{"compound": "Ag3Au3Mg2", "space_group": "No. 71", "system": "nickel-on-gold substitution (Ni_Au) (14-fold site), site fraction 1/12", "method": "BEEF-vdW", "remark": "doubtful: it includes the strain energy of another functional's geometry", "substitution energy [eV]": 0.89}
{"compound": "Sn3HfS8", "space_group": "No. 6", "system": "antimony-on-tin substitution (Sb_Sn) (site 2 of 3), site fraction 1/6", "method": "rVV10", "substitution energy [eV]": 0.54}
{"compound": "t-zirconium(IV) oxide", "system": "palladium-on-zirconium substitution (Pd_Zr), site fraction 1/16", "method": "rVV10", "remark": "doubtful: it includes the strain energy of another functional's geometry", "substitution energy [eV]": 10.58}
{"compound": "Cu8ZrMg3", "space_group": "No. 156", "system": "zinc-on-copper substitution (Zn_Cu) (site 1 of 4), site fraction 1/24", "method": "LDA", "remark": "doubtful: it includes the strain energy of another functional's geometry", "substitution energy [eV]": -0.27}
{"compound": "Be2Hf", "space_group": "P6/mmm", "system": "Ti substituting for Hf, 1 in 12", "method": "r²SCAN+SOC", "remark": "doubtful: it includes the strain energy of another functional's geometry", "substitution energy [eV]": 0.25}
{"compound": "marrite (PbAgAsS3)", "system": "phosphorus-on-sulfur substitution (P_S) (3-fold site), site fraction 1/12", "method": "PBEsol", "substitution energy [eV]": 1.43}
{"compound": "Ga4Au6Sr", "space_group": "No. 187", "system": "indium-on-gallium substitution (In_Ga) (9-fold site), site fraction 1/12", "method": "MACE-MPA-0 (machine-learned potential)", "substitution energy [eV]": 0.16}
{"compound": "C15 Pt2La", "space_group": "No. 227", "system": "gold-on-platinum substitution (Au_Pt), site fraction 1/16", "method": "HSE06", "substitution energy [eV]": 1.06}
{"compound": "TaMnB4", "space_group": "P6/mmm", "system": "Co substituting for Mn, 1 in 8", "method": "PET-OMat-S (machine-learned potential)", "substitution energy [eV]": 1.07}
{"compound": "LiBaP", "space_group": "P-6m2", "system": "La substituting for Ba, 1 in 8", "method": "HSE06", "remark": "doubtful: it includes the strain energy of another functional's geometry", "substitution energy [eV]": 0.15}
{"compound": "RuTa2Si2", "space_group": "No. 12", "system": "copper-on-ruthenium substitution (Cu_Ru), site fraction 1/6", "method": "r2SCAN", "substitution energy [eV]": 2.46}
{"compound": "L12 Co3V", "system": "rhenium-on-vanadium substitution (Re_V), site fraction 1/8", "method": "r²SCAN+SOC", "substitution energy [eV]": 0.90}
{"compound": "ordered Cs1.5Li1.5As", "space_group": "No. 166", "system": "sulfur-on-arsenic substitution (S_As), site fraction 1/8", "method": "HSE06", "remark": "doubtful: it includes the strain energy of another functional's geometry", "substitution energy [eV]": -0.50}
{"compound": "Sc2CS", "space_group": "P63/mmc", "system": "As substituting for S, 1 in 8", "method": "SevenNet-0 (machine-learned potential)", "substitution energy [eV]": 1.95}
{"compound": "Ba4SiCl4", "space_group": "No. 12", "system": "potassium-on-barium substitution (K_Ba) (next to 4 Cl and 2 Si), site fraction 1/12", "method": "PBEsol+D3", "remark": "doubtful: it includes the strain energy of another functional's geometry", "substitution energy [eV]": 0.83}
{"compound": "ordered Mg0.25Zn0.75S", "space_group": "No. 215", "system": "chlorine-on-sulfur substitution (Cl_S), site fraction 1/16", "method": "SevenNet-0 (machine-learned potential)", "substitution energy [eV]": -0.12}
{"compound": "Ir3Ni", "space_group": "P4/mmm", "system": "Pt substituting for Ni, 1 in 8", "method": "PBEsol", "substitution energy [eV]": 0.27}
{"compound": "ZrHf2Mg", "space_group": "No. 99", "system": "indium-on-magnesium substitution (In_Mg), site fraction 1/9", "method": "optB86b-vdW", "remark": "doubtful: it includes the strain energy of another functional's geometry", "substitution energy [eV]": -0.82}
{"compound": "Zn4RuHf5", "space_group": "No. 123", "system": "titanium-on-hafnium substitution (Ti_Hf) (site 1 of 3), site fraction 1/20", "method": "HSE06", "remark": "doubtful: it includes the strain energy of another functional's geometry", "substitution energy [eV]": 0.10}
{"compound": "ordered MoS0.5Se0.25Te1.25", "space_group": "No. 156", "system": "arsenic-on-sulfur substitution (As_S) (site 2 of 2), site fraction 1/6", "method": "PET-MAD-S 1.6 (machine-learned potential)", "remark": "doubtful: it includes the strain energy of another functional's geometry", "substitution energy [eV]": 1.08}
{"compound": "tungsten sulfide selenide", "space_group": "No. 187", "system": "phosphorus-on-sulfur substitution (P_S), site fraction 1/8", "method": "r²SCAN+rVV10", "substitution energy [eV]": 1.71}
{"compound": "CoSn2", "space_group": "I4/mcm", "system": "Nb substituting for Sn, 1 in 16", "method": "TM", "remark": "doubtful: it includes the strain energy of another functional's geometry", "substitution energy [eV]": 0.46}
{"compound": "Ti5CuSb3", "space_group": "P63/mcm", "system": "Ge substituting for Sb, 1 in 12", "method": "r2SCAN", "substitution energy [eV]": -0.11}
{"compound": "AgNi2Ti2", "space_group": "No. 127", "system": "zirconium-on-titanium substitution (Zr_Ti), site fraction 1/12", "method": "HSE06", "substitution energy [eV]": -0.05}
{"compound": "tetragonal manganese mononitride", "system": "chromium-on-manganese substitution (Cr_Mn), site fraction 1/16", "method": "PBEsol", "substitution energy [eV]": -0.40}
{"compound": "Ga3K", "space_group": "No. 22", "system": "germanium-on-gallium substitution (Ge_Ga) (4-fold site), site fraction 1/18", "method": "PBEsol", "substitution energy [eV]": 0.48}
{"compound": "Ga4HgSb4Se", "space_group": "No. 8", "system": "tellurium-on-antimony substitution (Te_Sb) (site 4 of 4), site fraction 1/12", "method": "PET-MAD-S 1.6 (machine-learned potential)", "substitution energy [eV]": -0.08}
{"compound": "Rb2GeAs2", "space_group": "No. 72", "system": "antimony-on-arsenic substitution (Sb_As), site fraction 1/12", "method": "PBEsol", "remark": "doubtful: it relaxed to a cell whose proportions differ from the given one's by over 8%", "substitution energy [eV]": 0.31}
{"compound": "Ga2Ba3Si4", "space_group": "No. 12", "system": "copper-on-gallium substitution (Cu_Ga), site fraction 1/6", "method": "HSE06", "remark": "doubtful: it includes the strain energy of another functional's geometry", "substitution energy [eV]": -0.15}
{"compound": "Ag3SbF12", "space_group": "No. 2", "system": "oxygen-on-fluorine substitution (O_F) (site 2 of 6), site fraction 1/24", "method": "r2SCAN", "remark": "doubtful", "substitution energy [eV]": 2.47}
{"compound": "Pd13B2", "space_group": "No. 2", "system": "carbon-on-boron substitution (C_B), site fraction 1/4", "method": "HSE06", "substitution energy [eV]": 1.68}
{"compound": "Mn4WTi", "space_group": "No. 216", "system": "zirconium-on-titanium substitution (Zr_Ti), site fraction 1/4", "method": "PBEsol", "substitution energy [eV]": 0.54}